Simulation summary

HSE06 hybrid DFT predicts that a polar-face SiO2/4H-SiC structure with one C atom near the interface replaced by S (1.2 Å into the 4H-SiC from interface 1, the Si face, (0001), of 4H-SiC against SiO2, at a site bonded to 4 Si, Fermi level at the VBM of 4H-SiC, against orthorhombic S8 and graphite) (remark: one site in one model; not checked against measurements) has a defect formation energy in charge state +2 of -1.53 eV, a defect formation energy in charge state +1 of 1.03 eV and a defect formation energy in charge state 0 of 3.58 eV.
r2SCAN+rVV10//rev-vdW-DF2 predicts that CHCHCHC adsorbed on Ir(111) precovered with 3.9 N per nm² (1.03 nm² cell) (remark: the same calculation in rev-vdW-DF2 missed its lab check on clean surfaces) has a formation energy (reference species: CH4(g), H2(g)) of 4.71 eV and a coverage-induced change in adsorption energy from the clean surface (positive if weaker) of 0.90 eV.
RPBE//rev-vdW-DF2 gives atomic H adsorbed on Si-terminated MnP-type RhSi(011) (axes b < a < c) precovered with 15.2 Si per nm² (A = 1.58 nm²) (remark: the same calculation in rev-vdW-DF2 missed its lab check on clean surfaces) a formation energy E_f with respect to gaseous H2 of -0.43 eV and a coverage-induced change in adsorption energy from the clean surface (positive if weaker) of -0.21 eV.
HSE06 hybrid DFT gives a Ga vacancy near the Si3N4 interface on both polar faces of Al0.25Ga0.75N (3.9 Å into the Al0.25Ga0.75N from interface 2, the N face, (000-1), of Al0.25Ga0.75N against Si3N4, at a site bonded to 4 N, Fermi level at the VBM of Al0.25Ga0.75N, against α-Ga) (remark: one site in one model; a hybrid's energy for a metal is a doubtful reference; not checked against measurements) a defect formation energy in charge state +1 of 6.42 eV and a defect formation energy in charge state 0 of 7.54 eV.
RPBE//rev-vdW-DF2 gives CHCHCCHCHCHCCH* on Rh(100) (remark: the same calculation in rev-vdW-DF2 missed its lab check) a formation energy (reference species: CH4(g), H2(g)) of 9.16 eV.
r2SCAN+rVV10//rev-vdW-DF2 gives CH3CH2CH on Al-terminated D0₂₃-ZrAl3(110) (remark: the same calculation in rev-vdW-DF2 missed its lab check) a formation energy (reference species: CH4(g), H2(g)) of 1.91 eV.
r2SCAN+rVV10//rev-vdW-DF2 gives SiHN(C(CH3)(NCH3))(CH3) on the Ni/Si-terminated (010) surface of NiSi (axes b < a < c) (remark: the same calculation in rev-vdW-DF2 missed its lab check) a reaction energy of formation from gaseous CH4, NH3, SiH4 and H2 of 2.13 eV.
rev-vdW-DF2 gives H adatom on Al/Ni-terminated NiAl(110) pre-dosed with Al(CH3) at 4.9 nm⁻² (A = 1.64 nm²) (remark: this method missed its lab check on clean surfaces) a formation energy E_f with respect to gaseous H2 of -0.21 eV.
rev-vdW-DF2 predicts that CHCC adsorbed on Al/Ir-terminated IrAl(110) precovered with 15.6 Al per nm² (1.02 nm² cell) (remark: this method missed its lab check on clean surfaces; the surface itself rearranges) has a formation energy (reference species: CH4(g), H2(g)) of 4.94 eV and a coverage-induced change in adsorption energy from the clean surface (positive if weaker) of -0.26 eV.
optB88-vdW//rev-vdW-DF2 predicts that CH2N(CH2)CH2* on Pt(111) (remark: the same calculation in rev-vdW-DF2 missed its lab check) has a formation energy E_f with respect to gaseous CH4, NH3 and H2 of 1.95 eV.
HISS gives interstitial O near the interface of amorphous Al2O3 on amorphous InGa3Zn2O8 (2.2 Å into the amorphous InGa3Zn2O8 from interface 1, bonded to 1 Al + 1 In + 1 Zn at charge +2, bonded to 2 Al + 1 Ga + 1 Zn at charge -2, Fermi level at the VBM of amorphous InGa3Zn2O8, against O2 molecules) (remark: one site in one model; the defect moves or rebonds away from this site; not checked against measurements) a defect formation energy in charge state +1 of -1.19 eV.
HISS gives a Si-site vacancy close to the SiO2/Si0.75Ge0.25(001) interface with relaxed Si0.75Ge0.25 (1.2 Å into the Si0.75Ge0.25 from interface 1, at a site bonded to 1 Ge + 1 O + 2 Si, Fermi level at the VBM of Si0.75Ge0.25, against Si) (remark: one site in one model; includes a wider rearrangement of the stack; not checked against measurements) a defect formation energy in charge state +2 of 4.17 eV.
RPBE//rev-vdW-DF2 predicts that SiH3SiHSiH3 adsorbed on Si-terminated tetragonal MoSi2(112) precovered with 3.6 (Cp) per nm² (1.65 nm² cell) (remark: the same calculation in rev-vdW-DF2 missed its lab check on clean surfaces; the layer rearranges into a higher form than its reference, and a lower one may exist; the search may have missed a lower arrangement of the layer) has a formation energy (reference species: SiH4(g), H2(g)) of 1.82 eV.
r2SCAN meta-GGA gives O interstitial near the amorphous HfO2/amorphous Al2O3 interface (interface 1, 5.8 Å into a-HfO2, bonds to 3 Hf + 1 O (q = +2) and to 4 Hf (q = -2), Fermi energy at the top of the a-HfO2 valence band, relative to O2 molecules) (remark: one site in one model; includes a wider rearrangement of the stack; the defect moves or rebonds away from this site; not converged with the cell's size; its depth differs with its charge; not checked against measurements) a defect formation energy in charge state -1 of 1.33 eV and a defect formation energy in charge state -2 of 1.64 eV.
RPBE//rev-vdW-DF2 predicts that Ru(cyclo[C(CH2CH2)CHCHCHCHCH]) adsorbed on the Ru(10-15) surface pre-covered with O at 13.3 atoms per square nanometre (A = 1.35 nm²) (remark: the same calculation in rev-vdW-DF2 missed its lab check on clean surfaces; the layer rearranges into a higher form than its reference, and a lower one may exist; the search may have missed a lower arrangement of the layer) has a formation energy referenced to solid Ru and gas-phase CH4 and H2 of 10.14 eV and a coverage-induced change in adsorption energy from the clean surface (positive if weaker) of 2.04 eV.
HSE06 hybrid DFT gives Hf on Si's site near the interface of Hf0.5Zr0.5O2/SiO2 on Si(001) (1.5 Å into the amorphous SiO2 from interface 2, the first interface of SiO2 with Hf0.5Zr0.5O2, at a site bonded to 4 O, Fermi level at the VBM of Si, against hcp Hf and Si) (remark: one site in one model; a hybrid's energy for a metal is a doubtful reference; not checked against measurements) a defect formation energy in charge state 0 of -0.97 eV.
RPBE//rev-vdW-DF2 predicts that O adsorbed at the Ni termination of δ-Ni2Si(100) (b < a < c axis convention) in the presence of 15.3 pre-adsorbed Si per nm² (A = 1.05 nm²) (remark: the same calculation in rev-vdW-DF2 missed its lab check on clean surfaces) has a formation energy (reference species: H2O(g), H2(g)) of -1.06 eV and a coverage-induced change in adsorption energy from the clean surface (positive if weaker) of -1.11 eV.
optB88-vdW//rev-vdW-DF2 predicts that Hf(NH2)(HF)F3 on Hf/N-terminated HfN(100) (remark: the same calculation in rev-vdW-DF2 missed its lab check; some starts fell apart, so it may be short-lived) has a ΔE_form (ref. Hf(s), HF(g), NH3(g), H2(g)) of -9.99 eV.
HSE06 hybrid DFT predicts that an Al vacancy near the interface of pseudomorphic Al0.5Ga0.5N on GaN(0001) (6.0 Å into the Al0.5Ga0.5N from interface 2, the N face, (000-1), of GaN against Al0.5Ga0.5N, at a site bonded to 4 N, Fermi level at the VBM of GaN, against fcc Al) (remark: one site in one model; the defect moves or rebonds away from this site; a hybrid's energy for a metal is a doubtful reference; not checked against measurements) has a defect formation energy in charge state +2 of 8.54 eV.
r2SCAN+rVV10//rev-vdW-DF2 gives SiH3SiH2SiH2 on Si-terminated Mo3Si(110) with a preadsorbed N(CH3)2 density of 3.7 × 10¹⁴ cm⁻² (A = 1.35 nm²) (remark: the same calculation in rev-vdW-DF2 missed its lab check on clean surfaces; the layer rearranges into a higher form than its reference, and a lower one may exist; the search may have missed a lower arrangement of the layer) a formation energy (reference species: SiH4(g), H2(g)) of -1.76 eV.
r2SCAN+rVV10//rev-vdW-DF2 predicts that N(CH3)2 adsorbed on Al-terminated Ni2Al3(10-11) (remark: the same calculation in rev-vdW-DF2 missed its lab check) has a formation energy E_f with respect to gaseous CH4, NH3 and H2 of 0.50 eV.
optB88-vdW//rev-vdW-DF2 gives SiHI2 adsorbed on Si-terminated IrSi(011) (axes b < a < c) precovered with 8.9 Cl per nm² (A = 1.57 nm²) (remark: the same calculation in rev-vdW-DF2 missed its lab check on clean surfaces) a formation energy E_f with respect to gaseous HI, SiH4 and H2 of -2.26 eV.
optB88-vdW//rev-vdW-DF2 gives C2 on Si-terminated NbSi2(10-12) with 11.7 preadsorbed Si atoms per nm² (A = 1.53 nm²) (remark: the same calculation in rev-vdW-DF2 missed its lab check on clean surfaces; the surface itself rearranges; the layer rearranges into a lower form than its reference) a formation energy (reference species: CH4(g), H2(g)) of 3.92 eV and a coverage-induced change in adsorption energy from the clean surface (positive if weaker) of 0.66 eV.
RPBE on r2SCAN geometries gives the V_{Ru}^0 defect in AlRu (space group Pm-3m, No. 221) (remark: not checked against measurements) a formation energy relative to bulk Ru of 1.62 eV.